Computed values

| Formula | Space group | Theory | Remark | Alloy formation enthalpy from the Fm-3m parent compounds YN and TiN [meV atom⁻¹] |
|---|---|---|---|---|
| TiY3N4 | Pm-3m | GGA-PBEsol | doubtful: the cell and its end members may not have kept one structure | 174.1 |
| TiYN2 | P4/mmm | GGA-PBE | doubtful: the cell and its end members may not have kept one structure | 261.5 |